First-principles data

According to HSE, CdPb4S2Se3 (R3m) (8 GPa) (remark: doubtful) has a calculated smallest direct gap of 0.611 eV.

According to SevenNet-l3i5 (machine-learned potential), MnFe6Co (P4/mmm) (-1.5% uniaxial strain along [001]) has a cell volume per atom of 11.4 Å³ per atom.